Simulation summary

Y6Sb5S [C2/m]; DFT-r2SCAN; density ρ 5.702 g cm⁻³; avg. NN distance rNN 3.009 Å; a 7.488 Å; cell length b 12.95 Å; c-axis length 7.483 Å; lattice parameter β (conventional cell) 109.5 degrees
Sr2CoN2O8 [C2/m], at 4 GPa; DFT-r2SCAN (remark: doubtful: the cells may be in different spin or electronic states, so their differences needn't come from the stated change); average volume per atom 12 Å^3/atom
Pt6Cu8SnPb [P-1], biaxial ε∥ = -1.5%, (001) plane; r2SCAN+rVV10; electronic density of states near the Fermi level (within about 0.4 eV) 0.319 states/eV per atom
C6Cl2N2S4 [P21/c], at 4 GPa; rVV10; frequency of the lowest Γ-point optical mode (negative values denote imaginary frequencies) 38.63 cm⁻¹
Ir4AgCu [Amm2]; DFT-HSE06; calculated band-gap energy 0.0 eV
bcc In; DFT (LDA); electronic density of states near the Fermi level (within about 0.2 eV) 0.447 states/eV per atom; ⟨vF⟩ 15.40 10⁵ m/s
VMo2TaSe8 [P3m1], with the lattice vectors of VMo2TaS8; DFT-HSE06; net magnetic moment μ 0.1 Bohr magnetons per atom
MnFeCo3Ni3 [Cmmm]; DFT-PBEsol; density ρ 9.101 g cm⁻³; avg. NN distance rNN 2.452 Å; a 6.955 Å; cell length b 7.010 Å; c-axis length 6.941 Å